With HSE06, we obtain for the (0 0 1) facet of bismuth antimonide (BiSb) [P2/m] (6.4 Å slab) (remark: doubtful: the k-points may have missed a band edge, or a crossing of bands) an ionisation energy of 3.99 eV.
Calculations on a 2D sheet of CdSiCl6 [R3] (1 ML) with LDA yield an ionisation energy of 7.48 eV.